DFT results

1. triclinic ordered InP₀.₅Sb₀.₅ (#1), Ge_Sb defect (site 2 of 2), 1/9 substitution: GGA-PBEsol calculated gap between filled and empty levels 0.000 eV, calculated widest gap near the Fermi level 0.210 eV
2. LaRh2Zn5 (Immm): r²SCAN+D3(BJ) density of states within about 0.2 eV of the Fermi level 0.416 states/eV per atom
3. tetragonal MnSr₂Te₂F₂ (#115), neutral Sr_Mn defect, relative to the pure elements, supercell of 28 atoms: mBEEF (remark: doubtful: it includes the strain energy of another functional's geometry) formation energy -0.9 eV
4. tetragonal Ga₃RhSc₄ (#123): PET-OMAD-S (machine-learned potential) (remark: without LO-TO splitting) highest zone-center phonon 274 cm⁻¹